{"formula": "LaAg2Al2", "sg": "I4/mmm, No. 139", "case": "+0.75% biaxial strain in the (110) plane", "xc": "DFT (LDA)", "theoretical band gap [eV]": 0.00}
{"formula": "SrAu3", "sg": "R-3m, No. 166", "case": "on the lattice of SrZn3", "xc": "hybrid DFT (HSE06)", "theoretical band gap [eV]": 0.00}
{"formula": "Rb2PdHg2Cl8", "sg": "C2/m, No. 12", "case": "+2.25% shear strain between [010] and [001]", "xc": "r2SCAN+SOC", "theoretical band gap [eV]": 1.94}
{"formula": "Ba3In4O9", "sg": "R32, No. 155", "xc": "DD-r2SCANH", "theoretical band gap [eV]": 4.04}
{"formula": "In3GaAl2As6", "sg": "P-4m2, No. 115", "xc": "PBE0+SOC", "theoretical band gap [eV]": 1.68}
{"formula": "Pd5Ge", "sg": "R32, No. 155", "xc": "hybrid DFT (HSE06)", "theoretical band gap [eV]": 0.00}
{"formula": "Ti2IrCo5", "sg": "Amm2, No. 38", "xc": "hybrid DFT (HSE06)", "theoretical band gap [eV]": 0.00}
{"formula": "La3Pt6CuAu2", "sg": "C2/m, No. 12", "xc": "BEEF-vdW", "theoretical band gap [eV]": 0.00}